| crystal | symmetry | theory | DOS within ~0.4 eV of E_F [states/eV per atom] |
|---|---|---|---|
| SrAlGe | P-6m2 | r2SCAN meta-GGA | 0.366 |
| WMo3 | P4/mmm | DFT (PBEsol) | 0.598 |